Computed values

- InGeTe2(10-17) slab (R-3m, No. 166): r2SCAN+rVV10 work function 4.46 eV
- TaTiO4(011) slab (P21/c, No. 14): r2SCAN meta-GGA work function 4.23 eV
- NbAs2(40-1) slab (C2/m, No. 12): r2SCAN meta-GGA work function 4.99 eV
- Fe2CoRh (Pmma), (111) surface: r2SCAN meta-GGA work function 4.46 eV
- AlPtSc(010) slab (Cmcm, No. 63): r2SCAN+rVV10 work function 2.43 eV
- Ti2HfN3(010) slab (Immm, No. 71): r2SCAN meta-GGA work function 2.53 eV
- PtNiCo2(001) slab (Cmcm, No. 63): r2SCAN meta-GGA work function 5.04 eV
- WSc2B6(11-21) slab (P6/mmm, No. 191): r2SCAN meta-GGA work function 4.22 eV
- Mo2N (I41/amd), (001) surface: r2SCAN meta-GGA work function 3.67 eV; vs measured: Mo2N (phase not stated): work function 5.33 eV
- Al12Zn2CdNi3(001) slab (P4/mmm, No. 123), non-spin-polarized: DFT (PBEsol) work function 3.89 eV
- NbZr3N4(31-1) slab (C2/m, No. 12): r2SCAN meta-GGA work function 2.31 eV
- W4Ta3GeSi13(110) slab (I4mm, No. 107): r2SCAN+rVV10 work function 4.27 eV
- Ti4SnC3 (P63/mmc), (10-10) surface: DFT (PBEsol) work function 3.98 eV
- Sc6ZnN4(114) slab (I4/mmm, No. 139): r2SCAN meta-GGA work function 2.76 eV
- CdAg4Ba(221) slab (Cmmm, No. 65): DFT (PBEsol) work function 3.25 eV
- NbSc2C2Se(01-12) slab (P-3m1, No. 164): r2SCAN meta-GGA work function 3.62 eV